Calculated properties

Fe2Cr (space group Fmmm)
functional: rSCAN
remark: not the ground state; doubtful
calculated band gap: 0.00 eV

Y3InN4 (space group R-3m)
functional: r2SCAN0
calculated band gap: 2.87 eV

Mg2SiO4 (space group Fd-3m), -2.4% uniaxial strain along [110]
functional: HSE06@PBE
calculated band gap: 6.92 eV
lab value: unstrained Mg2SiO4 (forsterite, Pnma): band gap 7.8 eV

SnInAg6 (space group Pmm2), (100) in-plane biaxial strain of +1.5%
functional: GGA-PBE
calculated band gap: 0.00 eV

zinc-blende aluminium nitride, (111) in-plane biaxial strain of +2.25%
functional: HSE06@PBE
calculated band gap: 4.41 eV
lab value: unstrained AlN (zinc blende, F-43m): band gap 5.34 eV (indirect)

pyrargyrite silver orthothioantimonite (space group R3c), (0001) in-plane biaxial strain of -2.4%
functional: HSE06@PBE
calculated band gap: 1.10 eV
lab value: unstrained Ag3SbS3 (pyrargyrite, R3c): band gap 1.8 eV

AlGa2InO6 (space group R3), (0001) in-plane biaxial strain of -1.5%
functional: GW (G₀W₀@PBE)
calculated band gap: 4.30 eV

Fe2BaP2 (space group I4/mmm), at 5 gigapascals
functional: GGA-PBEsol
calculated band gap: 0.00 eV